Simulation summary

Formula  Space group  System  Functional  Remark  Result  observed
Ca2Si  Fm-3m  -  PET-OMAD-S (machine-learned potential)  -  average lattice thermal conductivity at room temperature 7.008 W/m·K; orientation-averaged phonon thermal conductivity at room temperature for isotopically pure material 7.147 W/m·K  -
Ge3Si2  I41/amd  -  optB88-vdW  -  frequency of the lowest Γ-point optical mode (negative values denote imaginary frequencies) 64.99 cm-1  -
Bi2O4Sr  C2/m, no. 12  ε_[001] = -2%, uniaxial  RS-DDH+SOC  -  calculated min. direct gap 4.134 eV  -
AsBaNa  F-43m, no. 216  -  r2SCAN  doubtful  harmonic mean of the directional hole effective masses 1.168 m0  -
FHOZn  R3m, no. 160  R3m starting geometry  PBEsol  -  enthalpy of formation -1.67 eV atom⁻¹  -
GeRu4Si  P4/mmm, no. 123  -  r2SCAN  -  average volume per atom 15.1 Å^3/atom  -
LaNbO8Si2  I-4m2, no. 119  fixed YSi2NbO8 cell  r2SCAN  -  calculated min. direct gap 2.844 eV  -
Ba3La  P4/mmm, no. 123  -  PET-MAD-S 1.6 (machine-learned potential)  without LO-TO splitting  highest Γ-point phonon frequency 84 cm-1  -
Cd3Zn2SeSTe3  Cm  -  PBEsol  -  incompressibility 50 GPa  -
Au5Pt  Cmmm, no. 65  -  r²SCAN+SOC  -  average volume per atom 17.0 Å^3/atom  -
Ba6S5  C2/m, no. 12  -  PBEsol  -  enthalpy of formation -1.93 eV atom⁻¹  -
NiSi3Sr  Fmm2, no. 42  -  PBEsol  -  average volume per atom 16.7 Å^3/atom  -
Al3As2GaSb2  P-4m2, no. 115  -  SCAN  -  me* 0.09 m0  -
nickel disilicide (NiSi2)  Fm-3m, no. 225  -  r2SCAN  -  a 5.384 Å; ρ_calc 4.889 g/cm³; mean nearest-neighbour distance 2.331 Å; shortest Ni–X distance (X in the first shell) 2.331 Å; first-shell Ni bond distance (max.) 2.331 Å  a = 5.395 Å (fluorite), density 4.84 g/cm³ (C1 (CaF2 type))
Hg5S4Se  Cm, no. 8  -  PBEsol  -  enthalpy of formation -0.20 eV atom⁻¹  -
Nb2PtS4Se2  P3m1, no. 156  -  rVV10  -  elastic stiffness constant C33 46.18 GPa; elastic stiffness constant C44 14.36 GPa; polycrystalline Poisson's ratio ν (Hill average) 0.256  -